DFT results

According to r²SCAN+U+rVV10, KMnAsCl6 (space group P312) has a CBM effective mass of 1.60 m₀.